Computed values

compound & space group & case & functional & remark & surface energy [J m-2] \\
\hline
NbMo$_{3}$ & No. 225 & (110)-oriented surface, slab thickness = 6.7 Å & HSE12s & doubtful: it includes the strain energy of another functional's geometry & 3.33 \\
MoPt$_{2}$ & No. 71 & (100)-oriented surface, slab thickness = 9.6 Å & HSEsol+SOC & doubtful: it includes the strain energy of another functional's geometry & 2.74 \\
Cd2ZnSe3 & P3m1 & (11-20) surface, 6.3 Å film & HSE06 hybrid DFT & - & 0.33 \\
ScTi2Zn6 & P6/mmm & (10-10) surface, 19.1 Å film & r2SCAN meta-GGA & - & 1.75 \\
F$_{6}$LaNaRb$_{2}$(100) & I4/m & 9.5 Å thick film & HISS & doubtful: it includes the strain energy of another functional's geometry & 0.45 \\
Y$_{2}$PtSi & No. 38 & (010)-oriented surface, slab thickness = 5.9 Å & r2SCAN+SOC & - & 1.49 \\
CaY$_{3}$Bi$_{4}$ & No. 13 & (110)-oriented surface, slab thickness = 11.2 Å & HSEsol & doubtful: it includes the strain energy of another functional's geometry & 0.80 \\
Na$_{2}$MgSnSe$_{4}$ & No. 82 & (100)-oriented surface, slab thickness = 17.2 Å & DFT-LDA & doubtful: it includes the strain energy of another functional's geometry & 0.41 \\
Zr2PtGa2 & P4/mbm & (100) surface, 16.2 Å film & r2SCAN meta-GGA & - & 1.99 \\
Pb3SnSe3Te & P4mm & (110) surface, 12.6 Å film & DFT (PBEsol) & - & 0.24 \\
orthorhombic perovskite YScO$_{3}$ & - & (001)-oriented surface, slab thickness = 5.4 Å & r2SCAN+D3(BJ) & - & 1.76 \\
ScVO4 & P2/c & (010) surface, 10.4 Å film & r2SCAN+rVV10 & - & 0.53 \\